Simulation summary

Q: What does DFT-r2SCAN give for Ti4GeC2S [Amm2]?
A: The DOS within ~0.4 eV of E_F is 0.372 states/eV per atom.

Task: estimate the MS-B86bl result for Fe6SiGe2 [No. 157].
Answer: DOS within ~0.4 eV of E_F 0.492 states/eV per atom, spin polarization near E_F -62.28 % and maximum local spin moment 2.485 μ_B

Q: What does WC give for TiNiGe [P4/nmm]?
A: The DOS within ~0.4 eV of E_F is 0.587 states/eV per atom.

Task: estimate the DFT-PBEsol result for aluminum-site zinc (Zn_Al) in FeAlSi [No. 107] (1 in 9).
Answer: DOS within ~0.4 eV of E_F 0.345 states/eV per atom, spin polarization near E_F -6.40 %, M_tot per cell 7.664 μ_B and maximum local spin moment 0.977 μ_B

Task: estimate the DFT-PBEsol result for U2Ir2Sn [No. 127].
Answer: DOS within ~0.4 eV of E_F 2.111 states/eV per atom, spin polarization near E_F 45.61 % and maximum local spin moment 0.867 μ_B

Q: What does HSE12 give for Nb2W8Mo [C2/m]?
A: The DOS within ~0.4 eV of E_F is 0.293 states/eV per atom.

Task: estimate the r²SCAN+rVV10 result for Ni substituting for Co (11-fold site) in CaCo6As4 [P-6m2] (1 in 18).
Answer: DOS within ~0.4 eV of E_F 0.645 states/eV per atom

Q: What does GAM give for Br substituting for F (2-fold site) in Rb2TiF5 [P4/mmm] (1 in 20)?
A: The DOS within ~0.4 eV of E_F is 0.342 states/eV per atom, the spin polarization near E_F is 99.86 %, the M_tot per cell is 4 μ_B and the maximum local spin moment is 0.962 μ_B.

Task: estimate the rev-vdW-DF2 result for a neutral missing selenium atom (v_Se) (site 1 of 3) in Ti2Mo2S5Se3 [No. 156] (36-atom cell).
Answer: DOS within ~0.4 eV of E_F 0.367 states/eV per atom

Q: What does MS2 give for TiRu3P2 [No. 26]?
A: The DOS within ~0.4 eV of E_F is 0.379 states/eV per atom.

Q: What does HISS give for neutral antisite nickel on the aluminum sublattice (Ni_Al) (8-fold site) in Ru2NiCuAl2 [No. 99] (24-atom cell)?
A: The DOS within ~0.4 eV of E_F is 0.449 states/eV per atom.

Q: What does DFT (LDA) give for Mg7Pt2Au2 [No. 44]?
A: The DOS within ~0.4 eV of E_F is 0.325 states/eV per atom.

Task: estimate the DFT-PBEsol result for a neutral missing platinum atom (v_Pt) (site 2 of 5) in MoPt12In3 [No. 123] (32-atom cell).
Answer: DOS within ~0.4 eV of E_F 0.632 states/eV per atom

Q: What does DFT-PBEsol give for molybdenum-site tin (Sn_Mo) in Cr3Si-type Mo3Al (1 in 24)?
A: The DOS within ~0.4 eV of E_F is 0.510 states/eV per atom.

Q: What does DFT-HSE06 give for Hf2Pd2Cu2InGa [No. 115]?
A: The DOS within ~0.4 eV of E_F is 0.277 states/eV per atom.

Task: estimate the r²SCAN+SOC result for TaNbPd12Zn2 [No. 139].
Answer: DOS within ~0.4 eV of E_F 0.435 states/eV per atom